{"formula": "InTeS2", "sg": "R-3m", "case": "(10-10) surface, 10.9 Å film", "xc": "HSE06", "remark": "doubtful: it includes the strain energy of another functional's geometry", "E_surf [J/m^2]": 0.3}
{"formula": "In2AlAs2Sb", "sg": "I-4m2", "case": "(100) face, 4.3 Å film", "xc": "SCAN+rVV10", "remark": "doubtful: it includes the strain energy of another functional's geometry", "E_surf [J/m^2]": 0.6}
{"formula": "SrPdSb", "sg": "P63/mmc", "case": "(11-20) surface, 11.2 Å film", "xc": "r2SCAN", "E_surf [J/m^2]": 0.9}
{"formula": "Ru2PtNiAl4", "sg": "P4mm", "case": "(110) face, 6.4 Å film", "xc": "MACE-MPA-0 (machine-learned potential)", "E_surf [J/m^2]": 1.8}